DFT results

Task: estimate the SevenNet-0 (machine-learned potential) result for orthorhombic NiZn2O4 (Imma, No. 74) ((010) biaxial strain, ε = -1.5%).
Answer: strain energy E_s 3.264 meV/atom and average in-plane normal stress (+ tensile, − compressive) -3.306 GPa

Task: estimate the GGA-PBEsol result for MgFePd6 (P4/mmm) (+2% biaxial strain in the (001) plane, other dimensions held).
Answer: strain energy E_s 12.12 meV/atom and average in-plane normal stress (+ tensile, − compressive) 6.443 GPa